{"compound": "rhombohedral indium gallium zinc oxide", "space_group": "#160", "system": "Pt substitutional on Ga (PtGa), ordered structure, charge state -1, off-center Pt, free-carrier scattering neglected, defect concentration 1 × 10²⁰ cm⁻³, directionally averaged", "method": "PBEsol (partly with r²SCAN force constants) + T-matrix and Boltzmann transport", "remark": "the same calculation in r2SCAN missed its lab check on dopants that give free carriers; the real, disordered material conducts heat much less well", "LTC at room temperature with the defect modelled solely by its mass difference ΔM [W/mK]": 19.4}
{"compound": "β-Ga2O3", "space_group": "C2/m", "system": "Nb on Ga's site, octahedral Ga site, charge +1, 1 unpaired electron, no free-carrier scattering, 1e20 defects/cm³, averaged over directions", "method": "HSE06 (partly with r²SCAN force constants) + T-matrix and Boltzmann transport", "remark": "the same calculation in r2SCAN missed its lab check on dopants that give free carriers; the defect's scattering is probably a little low; leaves out scattering by the defect's spin or reorientation", "κ_lat at room temperature with boundary scattering (L = 20 nm) [W/mK]": 5.31, "κ_lat at room temperature with boundary scattering (L = 100 nm) [W/mK]": 8.37, "κ_lat at room temperature with boundary scattering (L = 1000 nm) [W/mK]": 12.5}
{"compound": "zinc oxide", "system": "Ni interstitial (Ni_i), defect charge +2, spin moment 2 μ_B, concentration 1·10²⁰ cm⁻³, neglecting scattering by free electrons and holes", "method": "PBEsol (partly with r²SCAN force constants) + T-matrix and Boltzmann transport", "remark": "the same calculation in r2SCAN missed its lab check on dopants that give free carriers; the defect's scattering is probably a little low; leaves out scattering by the defect's spin or reorientation", "lattice thermal conductivity perpendicular to the c axis at room temperature [W/mK]": 27.7, "κ_ph(300 K) along c [W/mK]": 30.5}
{"compound": "zinc telluride", "system": "C substitutional on Te (CTe), charge state -2, free-carrier scattering neglected, defect concentration 1 × 10²⁰ cm⁻³", "method": "HSE06 (partly with r²SCAN force constants) + T-matrix and Boltzmann transport", "remark": "the same calculation in r2SCAN missed its lab check on dopants that give free carriers", "LTC at room temperature with the defect modelled solely by its mass difference ΔM [W/mK]": 14.5}
{"compound": "cubic aluminum phosphide", "system": "Ni interstitial (Ni_i), zero net charge", "method": "r²SCAN + T-matrix and Boltzmann transport", "remark": "this method missed its lab check; rough, as an atom is too loosely held to be harmonic", "lattice contribution to the thermal conductivity at room temperature with 1 × 10¹⁷ defects per cm³ [W/mK]": 105, "k_L (300 K, defect conc. 1e18 cm⁻³) [W/mK]": 103, "lattice thermal conductivity at room temperature for a defect concentration of 1 × 10¹⁹ cm⁻³ [W/mK]": 95.2, "lattice contribution to the thermal conductivity at room temperature with 1 × 10²⁰ defects per cm³ [W/mK]": 63.2, "lattice part of the thermal conductivity at room temperature with 1 × 10²¹ defects per cm³ [W/mK]": 22.6}
{"compound": "3C-silicon carbide", "system": "Cu substitutional on C (CuC), charge state 0, 3 unpaired spins, defect concentration 1e20 cm⁻³", "method": "PBEsol (partly with r²SCAN force constants) + T-matrix and Boltzmann transport", "remark": "the same calculation in r2SCAN missed its lab check; leaves out scattering by the defect's spin or reorientation; may not be converged in the phonon mesh; from a small supercell, whose images affect the defect strongly", "LTC at room temperature with the defect modelled solely by its mass difference ΔM [W/mK]": 238, "κ_lat at room temperature with the defect modeled as a pure force-constant perturbation [W/mK]": 225}
{"compound": "monoclinic hafnium oxide", "system": "N substitutional on O (NO), threefold-coordinated O site, charge state +4, 1 unpaired electron, N relaxed off-site into an interstitial–vacancy-like geometry, free-carrier scattering excluded, 1×10²⁰ defects/cm³, averaged over directions", "method": "HSE06 (partly with r²SCAN force constants) + T-matrix and Boltzmann transport", "remark": "the same calculation in r2SCAN missed its lab check on dopants that give free carriers; the defect's scattering is probably a little low; leaves out scattering by the defect's spin or reorientation; the host's anharmonic force constants fit less well than usual", "κ_lat at room temperature with the defect modeled as a pure force-constant perturbation [W/mK]": 9.49}
{"compound": "zinc-blende GaAs", "space_group": "F-43m", "system": "Sn on As's site, charge +1, 2 unpaired electrons, no free-carrier scattering", "method": "PBEsol (partly with r²SCAN force constants) + T-matrix and Boltzmann transport", "remark": "the same calculation in r2SCAN missed its lab check on dopants that give free carriers; the defect's scattering is probably a little low; leaves out scattering by the defect's spin or reorientation; rough, as its electronic state depends on the k-points", "lattice contribution to the thermal conductivity at room temperature with 1 × 10¹⁷ defects per cm³ [W/mK]": 35.9, "k_L (300 K, defect conc. 1e18 cm⁻³) [W/mK]": 35.4, "lattice thermal conductivity at room temperature for a defect concentration of 1 × 10¹⁹ cm⁻³ [W/mK]": 32.1, "lattice contribution to the thermal conductivity at room temperature with 1 × 10²⁰ defects per cm³ [W/mK]": 21.4, "lattice part of the thermal conductivity at room temperature with 1 × 10²¹ defects per cm³ [W/mK]": 9.62}
{"compound": "C", "space_group": "Fd-3m", "system": "Ru on C's site, charge +1, 1 unpaired electron, no free-carrier scattering, 1e20 defects/cm³", "method": "r²SCAN + T-matrix and Boltzmann transport", "remark": "this method missed its lab check on dopants that give free carriers; leaves out scattering by the defect's spin or reorientation; rough, as its electronic state depends on the k-points; sensitive to a small gap between the defect's levels", "LTC at room temperature with the defect modelled solely by its mass difference ΔM [W/mK]": 546, "κ_lat at room temperature with the defect modeled as a pure force-constant perturbation [W/mK]": 685}
{"compound": "zinc-blende ZnSe", "space_group": "F-43m", "system": "interstitial H, charge +1, no free-carrier scattering", "method": "r²SCAN + T-matrix and Boltzmann transport", "remark": "this method missed its lab check on dopants that give free carriers; the defect's scattering is probably a little low; rough, as an atom is too loosely held to be harmonic", "lattice contribution to the thermal conductivity at room temperature with 1 × 10¹⁷ defects per cm³ [W/mK]": 18.2, "k_L (300 K, defect conc. 1e18 cm⁻³) [W/mK]": 18.0, "lattice thermal conductivity at room temperature for a defect concentration of 1 × 10¹⁹ cm⁻³ [W/mK]": 16.5, "lattice contribution to the thermal conductivity at room temperature with 1 × 10²⁰ defects per cm³ [W/mK]": 10.9, "lattice part of the thermal conductivity at room temperature with 1 × 10²¹ defects per cm³ [W/mK]": 4.30}
{"compound": "c-boron nitride", "system": "C interstitial (C_i), defect charge -1, spin moment 1 μ_B, 1×10²⁰ defects per cm³, phonon-electron scattering not included", "method": "HSE06 (partly with r²SCAN force constants) + T-matrix and Boltzmann transport", "remark": "the same calculation in r2SCAN missed its lab check on dopants that give free carriers; the defect's scattering is probably a little low; leaves out scattering by the defect's spin or reorientation; from a small supercell, whose images affect the defect strongly", "lattice thermal conductivity κ_L at room temperature with the defect modeled as a massless force-constant perturbation [W/mK]": 440}
{"compound": "wurtzite GaN", "space_group": "P63mc", "system": "interstitial Ta, charge +3, no free-carrier scattering, averaged over directions", "method": "r²SCAN + T-matrix and Boltzmann transport", "remark": "this method missed its lab check on dopants that give free carriers; the defect's scattering is probably a little low; rough, as it's largely extrapolated to long waves", "lattice part of the thermal conductivity at room temperature with 1 × 10²¹ defects per cm³ [W/mK]": 13.2}
{"compound": "gallium phosphide", "system": "B interstitial (B_i), charge state +1, free-carrier scattering neglected, defect concentration 1 × 10²⁰ cm⁻³", "method": "PBEsol (partly with r²SCAN force constants) + T-matrix and Boltzmann transport", "remark": "the same calculation in r2SCAN missed its lab check on dopants that give free carriers; the defect's scattering is probably a little low; from a small supercell, whose images affect the defect strongly", "κ_lat at room temperature with boundary scattering (L = 20 nm) [W/mK]": 5.85, "κ_lat at room temperature with boundary scattering (L = 100 nm) [W/mK]": 10.8, "κ_lat at room temperature with boundary scattering (L = 1000 nm) [W/mK]": 15.9}
{"compound": "rutile GeO2", "space_group": "P42/mnm", "system": "W on Ge's site, charge +2, no free-carrier scattering, 1e20 defects/cm³, averaged over directions", "method": "r²SCAN + T-matrix and Boltzmann transport", "remark": "this method missed its lab check on dopants that give free carriers", "LTC at room temperature with the defect modelled solely by its mass difference ΔM [W/mK]": 41.2}
{"compound": "gallium antimonide", "system": "Mn substitutional on Ga (MnGa), defect charge -1, spin moment 5 μ_B, concentration 1·10²⁰ cm⁻³, neglecting scattering by free electrons and holes", "method": "PBEsol (partly with r²SCAN force constants) + T-matrix and Boltzmann transport", "remark": "the same calculation in r2SCAN missed its lab check on dopants that give free carriers; the defect's scattering is probably a little low; leaves out scattering by the defect's spin or reorientation; the host's gap nearly or wholly closes in this functional", "κ_lat at room temperature with the defect modeled as a pure force-constant perturbation [W/mK]": 17.0}
{"compound": "beta-silicon nitride", "space_group": "#176", "system": "As substitutional on N (AsN), N site (Wyckoff 6h), charge state -2, off-centre As, phonon scattering by free carriers excluded, 1×10²⁰ defects cm⁻³, averaged over directions", "method": "r²SCAN + T-matrix and Boltzmann transport", "remark": "this method missed its lab check on dopants that give free carriers; may not be converged in the phonon mesh; this method makes the pure crystal's conductivity far too high", "LTC at room temperature with the defect modelled solely by its mass difference ΔM [W/mK]": 99.6}
{"compound": "wurtzite BeO", "space_group": "P63mc", "system": "B on O's site, charge -3, no free-carrier scattering, 1e20 defects/cm³, averaged over directions", "method": "r²SCAN + T-matrix and Boltzmann transport", "remark": "this method missed its lab check on dopants that give free carriers; the defect's scattering is probably a little low", "κ_lat at room temperature with the defect modeled as a pure force-constant perturbation [W/mK]": 134}
{"compound": "zinc-blende boron phosphide", "space_group": "#216", "system": "Y substitutional on B (YB), Y relaxes away from the ideal site, net defect charge +2, phonon scattering by carriers not included", "method": "r²SCAN + T-matrix and Boltzmann transport", "remark": "this method missed its lab check on dopants that give free carriers; rough, as it's largely extrapolated to long waves; rough, as its electronic state depends on the k-points; rough, as an atom is too loosely held to be harmonic; sensitive to a small gap between the defect's levels; its structure depends on the supercell's size", "lattice part of the thermal conductivity at room temperature with 1 × 10²¹ defects per cm³ [W/mK]": 21.2}
{"compound": "aluminum antimonide", "system": "Mo substitutional on Al (MoAl), defect charge +1, spin moment 2 μ_B, concentration 1·10²⁰ cm⁻³, neglecting scattering by free electrons and holes", "method": "PBEsol (partly with r²SCAN force constants) + T-matrix and Boltzmann transport", "remark": "the same calculation in r2SCAN missed its lab check on dopants that give free carriers; leaves out scattering by the defect's spin or reorientation", "LTC at room temperature with the defect modelled solely by its mass difference ΔM [W/mK]": 29.7}
{"compound": "silicon", "system": "Cu interstitial (Cu_i), electrically neutral, paramagnetic with 1 unpaired e⁻", "method": "r²SCAN + T-matrix and Boltzmann transport", "remark": "this method missed its lab check; leaves out scattering by the defect's spin or reorientation; sensitive to a small gap between the defect's levels", "lattice contribution to the thermal conductivity at room temperature with 1 × 10¹⁷ defects per cm³ [W/mK]": 163, "k_L (300 K, defect conc. 1e18 cm⁻³) [W/mK]": 157, "lattice thermal conductivity at room temperature for a defect concentration of 1 × 10¹⁹ cm⁻³ [W/mK]": 136, "lattice contribution to the thermal conductivity at room temperature with 1 × 10²⁰ defects per cm³ [W/mK]": 80.1, "lattice part of the thermal conductivity at room temperature with 1 × 10²¹ defects per cm³ [W/mK]": 28.2}
{"compound": "alpha-alumina", "system": "Co interstitial (Co_i), defect charge +1, spin moment 2 μ_B, concentration 1·10²⁰ cm⁻³, neglecting scattering by free electrons and holes", "method": "PBEsol (partly with r²SCAN force constants) + T-matrix and Boltzmann transport", "remark": "the same calculation in r2SCAN missed its lab check on dopants that give free carriers; the defect's scattering is probably a little low; leaves out scattering by the defect's spin or reorientation", "lattice thermal conductivity perpendicular to the c axis at room temperature [W/mK]": 27.8, "κ_ph(300 K) along c [W/mK]": 28.5}